compound; space group; case; functional; near-Fermi-level density of states (DOS, window half-width ≈ 0.2 eV) [states/eV per atom]
MgAg3ZnGa; P21/m; (001) surface, 8.9 Å film; WC; 0.314